Simulation summary

orthorhombic BaRhIn2 (Cmcm), r2SCAN-relaxed structure, a < c < b | PBEsol + Boltzmann transport with a constant mean free path (remark: not checked against measurements) | orbital magnetoresistance with the field perpendicular to the current (three-axis average, field × mean free path = 100 T nm) 2.6 % | orbital magnetoresistance with the field perpendicular to the current (three-axis average, field × mean free path = 1000 T nm) 58 % | longitudinal orbital magnetoresistance Δρ/ρ at Bℓ = 100 T nm, averaged over three axes 1.2 % | longitudinal orbital magnetoresistance Δρ/ρ at Bℓ = 1000 T nm, averaged over three axes 17 %